Computed values

ferruccite (sodium borofluoride), (010) slab, terminated by 2 F over NaB
functional: r2SCAN
perpendicular relaxation of the outermost fluorine atoms away from the slab's central plane: -0.03 Å

Ir$_{2}$CaBa$_{3}$O$_{9}$(01$\bar{1}$2) surface in P$\bar{3}$m1, No. 164, terminated by half a plane of O over BaIr
functional: r2SCAN
perpendicular relaxation of the outermost oxygen atoms away from the slab's central plane: -0.22 Å

MnBaSbF(100) surface in P4/nmm, No. 129, terminated by MnBaSbF over MnBaSbF
functional: r²SCAN+rVV10
perpendicular relaxation of the outermost barium atoms away from the slab's central plane: -0.14 Å
perpendicular relaxation of the outermost manganese atoms away from the slab's central plane: -0.36 Å
perpendicular relaxation of the outermost antimony atoms away from the slab's central plane: 0.10 Å
perpendicular relaxation of the outermost fluorine atoms away from the slab's central plane: -0.07 Å

Sn$_{3}$BiSe$_{6}$(100) surface in P2$_{1}$/m, No. 11, terminated by Sn over Se and SnSe
functional: r²SCAN+rVV10
perpendicular relaxation of the outermost tin atoms away from the slab's central plane: -0.22 Å